Computed values

Q: What does r²SCAN shifted to the HSE06 gap with spin–orbit coupling give for monoclinic AlTeI [C2/m]?
A: The refractive index at 589 nm in a direction 57° from the a axis is 2.36, the refractive index at 31° from [001] at a wavelength of 589 nm is 2.48 and the b-axis refractive index at 589 nm is 2.50.

Q: What does r²SCAN+U shifted to the HSE06 gap give for monoclinic Fe2Ta2O7 [C2/m]?
A: The refractive index n along [100] at λ = 589 nm is 1.99, the refractive index n for 589 nm light polarised normal to (001) is 2.03 and the b-axis refractive index at 589 nm is 2.04.

Q: What does r²SCAN+rVV10 shifted to the HSE06 gap give for C18H15ClN4O2 [P-1]?
A: The refractive index at 589 nm in a direction 37° from the a axis is 1.61, the refractive index at 589 nm in a direction 56° from the a axis is 2.22 and the refractive index for 589 nm light polarised at an angle of 38° to the b-axis is 3.73.

Q: What does r²SCAN shifted to the HSE06 gap give for orthorhombic K2CaH3F [Immm]?
A: The refractive index n along [100] at λ = 589 nm is 1.62, the b-axis refractive index at 589 nm is 1.59 and the refractive index nc at 589 nm is 1.60.